{"compound": "wurtzite gallium(III) nitride", "space_group": "P63mc, #186", "system": "cadmium incorporated on the gallium sublattice paired with iron incorporated on the gallium sublattice, charge -1, spin 5/2, about Cs symmetry, nucleus: Ga with 4 N at 1.94 to 1.95 Å, 3.19 Å from the atom with the most spin, mean of 2 alike", "method": "PBEsol on HSE06 geometries", "remark": "the isotropic part lacks core polarization", "⁶⁹Ga isotropic hyperfine coupling [MHz]": 9.19, "dipolar hyperfine coupling T(⁶⁹Ga) (A∥ = A_iso + 2T) [MHz]": 1.11}
{"compound": "β-gallia", "system": "zinc incorporated on the gallium sublattice paired with zinc incorporated on the gallium sublattice, charge -1, spin 1/2, on the Ga site with 4 O at a mean 1.84 Å and the Ga site with 4 O at a mean 1.84 Å, about Cs symmetry, nucleus: Ga with 6 O at 1.93 to 2.08 Å, 1.97 Å from the atom with the most spin", "method": "HSE", "remark": "the isotropic part lacks core polarization", "⁶⁹Ga isotropic hyperfine coupling [MHz]": -67.0, "dipolar hyperfine coupling T(⁶⁹Ga) (A∥ = A_iso + 2T) [MHz]": 0.56}